1. Nb₄W₂CoAg [R3̄m, #166]: DFT (r2SCAN) mean atomic volume 16.6 Å3/atom
2. Ba₅Sb₂OTe [P4/mmm, #123]: hybrid DFT (HSE06) mean atomic volume 38.5 Å3/atom